First-principles data

compound	symmetry	functional	remark	formation energy per atom [eV/atom]
tetragonal YNi2Al intermetallic	P4/mmm	mBEEF	-	-0.46
ScW2B4	Immm	LDA	-	-0.71
monoclinic Cs3BS2O	Pm	HSE06	doubtful: it includes the strain energy of another functional's geometry	-1.40
tetragonal Ba3CoN2O	P4/mmm	PBEsol	-	-1.08
tetragonal BaMg2AgZn intermetallic	I4mm	r2SCAN+D3(BJ)+SOC	-	-0.16
CuSnAs	P63mc	PET-MAD-S 1.6 (machine-learned potential)	-	0.11
trigonal yttrium indium nitride YInN2	P3m1	PET-OMat-S (machine-learned potential)	-	-0.77
rhombohedral lanthanum lutetium phosphide LaLuP2	R-3m	PET-OMAD-S (machine-learned potential)	-	-1.40
K2CdGeO4	I-4	r2SCAN+D3(BJ)	-	-1.80
tetragonal NiCo2Al3 intermetallic	P4/mmm	AM05	-	-0.63
tetragonal CaTiPd2 intermetallic	P4/mmm	MS-PBEl	doubtful: it includes the strain energy of another functional's geometry	-0.60
orthorhombic CuNCO	Cmcm	SCAN+rVV10	-	0.32
MgNb2S6	C2/m	r2SCAN	-	-1.02
monoclinic NbSe2Cl2	C2/m	HSE06+D3(BJ)	-	-1.07
orthorhombic Ti3Ga5 intermetallic	Pmmm	r2SCAN+SOC	-	-0.49
rhombohedral Pb2Hg2STe3	R3m	optB88-vdW	-	-0.15